PBEsol predicts that tetragonal BaYBi(100) surface (I4/mmm, #139) (film thickness 7.3 Å) has a workfunction of 2.83 eV. MACE-MPA-0 (machine-learned potential) gives neutral Fe on the Co site (next to 6 Co, 6 Fe and 2 Ga) in orthorhombic Fe5Co6Ga (Immm, #71) (24-atom supercell, referenced to the pure elements) an E_form of 0.14 eV. PBEsol predicts that a Re atom occupying a Mn lattice site in tetragonal Ti2MnIr2CoAl2 (P-4m2, #115) (on 1 of 4 sublattice sites) has a DOS within ~0.4 eV of E_F of 0.485 states/eV per atom, a spin polarization near the Fermi level of 17.11 %, a total spin moment per cell of 0.295 μB and a largest local spin magnetic moment μ_spin of 0.280 μB. r2SCAN predicts that hexagonal Pt2Si3 (P6_3/mmc, #194) has a DOS within ~0.4 eV of E_F of 0.255 states/eV per atom. r2SCAN gives a Pb atom occupying an Ag lattice site in tetragonal ScAg4 (I4/m, #87) (doped with 25% lead) (remark: doubtful: the average over energy may be far from the value at the Fermi level itself, and can even change the other way) a DOS within ~0.4 eV of E_F of 0.408 states/eV per atom. GFN1-xTB (tight binding) predicts that substitutional F (site 2 of 3) in open-framework Si (Si24) (on 1 of 36 sublattice sites) has a calculated HOMO-LUMO gap of 0.000 eV. WC predicts that WN2 (Fd-3m) has a calculated widest gap in the density of states around E_F of 0.611 eV and a calculated HOMO-LUMO gap of 0.611 eV. OFR2 predicts that hexagonal ReO3(10-10) surface (P6/mmm, #191) (film thickness 15.4 Å) has a workfunction of 6.44 eV. In experiments on ReO3 (Pm-3m), the work function is 6.75 eV (film, polycrystalline).